First-principles data

With rev-vdW-DF2, we obtain for rhombohedral Ga2S3 in R3m, No. 160 an enthalpy of formation of -0.65 eV per atom. In experiments on Ga2S3 (Cc), the formation enthalpy is -122.8 kcal/mol (298 K).
With DFT (PBEsol), we obtain for monoclinic TaW3B4 in Pm, No. 6 an enthalpy of formation of -0.53 eV per atom.